{"formula": "initially clean, siloxane-capped alpha-quartz SiO2(0001) after adsorption of 3.5 × 10¹⁴ HCl molecules/cm²", "case": "1.44 nm² cell", "xc": "r2SCAN+rVV10", "remark": "a rebuilt layer, which a real surface needn't reach; from a provisional projection", "ICOHP(Cl-Si), mean for added Cl bonded to 1 Si [eV]": -7.81, "average covalent bond order ICOBI between Cl and Si for newly added Cl bonded to 1 Si": 0.86}